Calculated properties

With r²SCAN, we obtain for cubic RaBiO₃ in Pm3̄m, cubic a magnetic moment per atom of 0.00 μB/atom.